Compound; Case; Theory; Remark; Lower limit of log10 of the uptake rate on Ru(0001) over that on bare Al2O3 (150 °C); Lower limit of log10 of the uptake rate on Ru(0001) over that on bare Al2O3 (250 °C); Lower limit of log10 of the uptake rate on Ru(0001) over that on bare Al2O3 (350 °C); Upper limit of log10 of the uptake rate on Ru(0001) over that on bare Al2O3 (150 °C); Upper limit of log10 of the uptake rate on Ru(0001) over that on bare Al2O3 (250 °C); Upper limit of log10 of the uptake rate on Ru(0001) over that on bare Al2O3 (350 °C)
bare Ru(0001) vs. bare amorphous Al₂O₃; initial uptake of bis(cyclopentadienyl)ruthenium with no inhibitor, 10 Pa precursor partial pressure; transition-state theory on optB88-vdW//r2SCAN+rVV10 (no better than guessing on published processes); "r2SCAN+rVV10 missed its lab check on sticking probabilities; first steps on ideal surfaces, not a film's selectivity; one patch of a glass that a learned potential made; the limits are for a further step that takes 1 s or no time; this approach missed its lab check on selectivity; uptake on Ru(0001) may be too high; uptake on bare Al2O3 may be too low"; 0.0; 15.1; 13.2; 20.6; 19.9; 19.4